Compound & Space group & System & Theory & Remark & Result \\
\hline
NiCu$_3$Al$_4$ & Pmmm & +2.4% strain applied along the [100] axis & PBEsol & doubtful: the k-mesh, or the interpolation on it, may be too coarse & mean density of states in a window of roughly ±0.2 eV centred on E$_F$ 0.218 states/eV per atom \\
Cs2FeGaS4 & C2 & - & WC & - & net spin moment 0.00 μB/atom \\
KNa$_2$Fe$_2$F$_7$ & I4/mmm & - & PBE+U & - & ΔH$_f$ -2.78 eV per atom \\
Al$_2$NbSbO$_8$ & Cm & - & PBEsol & doubtful & hole effective mass (harmonic mean over directions) 3.471 m_0 \\
Cs$_2$KInI$_6$ & Fm$\bar{3}$m & (001)-plane biaxial strain: +2.4% & PBE & - & m$_e$* 0.35 m_0 \\
ordered Si$_{0.5}$Ge$_{0.5}$ & R$\bar{3}$m & (11$\bar{2}$0)-plane biaxial strain: -0.5% & PBEsol & - & volume 21.1 Å3/atom \\
AuAlO$_2$ & P4/mmm & - & vdW-DF2 & doubtful: the average over energy may be far from the value at the Fermi level itself, and can even change the other way & mean density of states in a window of roughly ±0.2 eV centred on E$_F$ 0.453 states/eV per atom \\
ordered Mg$_{0.5}$Zn$_{0.5}$O & R$\bar{3}$m & under uniaxial strain of -2.25% in the [0001] direction, other dimensions fixed & PBEsol & - & total (electronic + ionic) dielectric constant 14.7 \\